Q: What does r2SCAN+rVV10 give for Mg3Zr4 (0001) (P6_3/m) (9.9 Å thick film)?
A: The electronic DOS in a window of about ±0.2 eV centered on the Fermi energy is 1.008 states/eV per atom.

Task: estimate the DFT (LDA) result for NbMnCoGa (F-43m).
Answer: electronic DOS in a window of about ±0.2 eV centered on the Fermi energy 0.311 states/eV per atom and avg. Fermi velocity vF 1.787 10⁵ m/s

Task: estimate the AM05 result for V5W4Ru (1 1 0) (P4/mmm) (8.6 Å thick film).
Answer: electronic DOS in a window of about ±0.2 eV centered on the Fermi energy 0.866 states/eV per atom

Q: What does DFT (r2SCAN) give for BaTiH4 (11-20) (R-3m) (8.6 Å thick film)?
A: The electronic DOS in a window of about ±0.2 eV centered on the Fermi energy is 0.337 states/eV per atom.

Q: What does r2SCAN+rVV10 give for a sheet of ScGeTe3 (P2_1/m) (layer count 1)?
A: The electronic DOS in a window of about ±0.2 eV centered on the Fermi energy is 0.348 states/eV per atom.

Task: estimate the BLYP result for Cs2PdAuO4 (0 1 0) (Amm2) (10.4 Å thick film).
Answer: electronic DOS in a window of about ±0.2 eV centered on the Fermi energy 0.750 states/eV per atom

Q: What does DFT (r2SCAN) give for Nb4Sn3 (1 0 1) (I4/mmm) (10.6 Å thick film)?
A: The electronic DOS in a window of about ±0.2 eV centered on the Fermi energy is 0.696 states/eV per atom.

Q: What does HISS give for Pt2Pd2Ni5 (1 0 0) (C2/m) (5.2 Å thick film) (remark: doubtful: the cells may be in different spin or electronic states, so their differences needn't come from the stated change)?
A: The electronic DOS in a window of about ±0.2 eV centered on the Fermi energy is 0.261 states/eV per atom, the spin polarization around the Fermi energy is -18.99 % and the max. atomic spin moment ms is 1.209 Bohr magnetons.

Q: What does DFT (r2SCAN) give for the (100) surface of Ba2Sc2Sb2P (I4/mmm) (9.8 Å film)?
A: The electronic DOS in a window of about ±0.2 eV centered on the Fermi energy is 0.741 states/eV per atom.

Q: What does DFT (LDA) give for MgScRhPt (F-43m)?
A: The electronic DOS in a window of about ±0.2 eV centered on the Fermi energy is 0.481 states/eV per atom and the avg. Fermi velocity vF is 4.261 10⁵ m/s.

Q: What does DFT (r2SCAN) give for LaZrNbN3 (0 1 0) (P2_1/m) (9.9 Å thick film)?
A: The electronic DOS in a window of about ±0.2 eV centered on the Fermi energy is 0.398 states/eV per atom.

Q: What does DFT-PBEsol give for a (101) film of ScZrSe (about 10 Å thick (on the ordered crystal's own axes), with Ge for the outermost Sc)?
A: The electronic DOS in a window of about ±0.2 eV centered on the Fermi energy is 0.949 states/eV per atom.

Task: estimate the MGGAC result for SrIrZn2 (10-10) (P6_3/mmc) (3.7 Å thick film) (remark: doubtful).
Answer: electronic DOS in a window of about ±0.2 eV centered on the Fermi energy 0.327 states/eV per atom

Task: estimate the DFT-PBEsol result for Ti3Ir2Zn3 (10-10) (P-62m) (18.1 Å thick film).
Answer: electronic DOS in a window of about ±0.2 eV centered on the Fermi energy 0.736 states/eV per atom

Task: estimate the DFT-PBEsol result for Ir3RhIn4 (1 0 0) (I4/mmm) (6.9 Å thick film).
Answer: electronic DOS in a window of about ±0.2 eV centered on the Fermi energy 0.620 states/eV per atom

Q: What does DFT (r2SCAN) give for FeCoNi2 (10-10) (P-3m1) (8.5 Å thick film)?
A: The electronic DOS in a window of about ±0.2 eV centered on the Fermi energy is 0.956 states/eV per atom, the spin polarization around the Fermi energy is -72.28 % and the max. atomic spin moment ms is 2.990 Bohr magnetons.

Q: What does BEEF-vdW give for PtAg3 (0 1 0) (C2/m) (4.2 Å thick film)?
A: The electronic DOS in a window of about ±0.2 eV centered on the Fermi energy is 0.462 states/eV per atom.

Q: What does BEEF-vdW give for Y5Pd4Ga (1 1 0) (P4/mmm) (9.8 Å thick film)?
A: The electronic DOS in a window of about ±0.2 eV centered on the Fermi energy is 0.661 states/eV per atom.

Q: What does DFT (r2SCAN) give for the (100) surface of NpOs2Si2 (I4/mmm) (4.1 Å film) (remark: doubtful)?
A: The electronic DOS in a window of about ±0.2 eV centered on the Fermi energy is 0.707 states/eV per atom, the spin polarization around the Fermi energy is 20.51 % and the max. atomic spin moment ms is 3.499 Bohr magnetons.

Q: What does PBEsol+SOC give for RhNiCuZn (F-43m)?
A: The electronic DOS in a window of about ±0.2 eV centered on the Fermi energy is 1.359 states/eV per atom.

Task: estimate the r2SCAN+rVV10 result for PdNi2Al3 (1 0 1) (P4/mmm) (11.1 Å thick film).
Answer: electronic DOS in a window of about ±0.2 eV centered on the Fermi energy 0.448 states/eV per atom

Task: estimate the mBEEF result for WCoPt (Imm2).
Answer: electronic DOS in a window of about ±0.2 eV centered on the Fermi energy 0.704 states/eV per atom and avg. Fermi velocity vF 4.338 10⁵ m/s

Q: What does DFT-PBEsol give for Zr2AuAg (1 1 0) (P4/mmm) (6.5 Å thick film)?
A: The electronic DOS in a window of about ±0.2 eV centered on the Fermi energy is 1.065 states/eV per atom.

Q: What does DFT (r2SCAN) give for Y6AlTe2 (10-10) (P-62m) (7.1 Å thick film)?
A: The electronic DOS in a window of about ±0.2 eV centered on the Fermi energy is 1.097 states/eV per atom.